Calculated properties

DFT-HSE06 run on interstitial C close to the interface of a nitrided SiO2 layer on 4H-SiC(11-20), located 0.1 Å from interface 2 within a-SiO2, at q = +2 bonded to 1 H + 1 N + 1 Si, at q = -2 bonded to 1 O + 2 Si (remark: one site in one model; the defect moves or rebonds away from this site; this method missed its lab check; includes rebonding) finished: vertical transition level for charge +1 to 0 above the VBM of 4H-SiC = 1.39 eV, reorganisation energy released in charge state 0 after vertical charge transition from +1 = 1.16 eV, vertical transition level for charge 0 to +1 above the VBM of 4H-SiC = -0.21 eV, reorganisation energy released in charge state +1 after vertical charge transition from 0 = 0.44 eV, ΔQ (+1/0) = 1.6 amu^½ Å